Within r2SCAN meta-GGA, S diffusion along the (10-12)[1-210] symmetric tilt grain boundary in hcp Ru (remark: this method missed its lab check) is found to have an energy change on segregation from the lowest-energy site in bulk Ru (negative if energetically favourable) of -1.45 eV.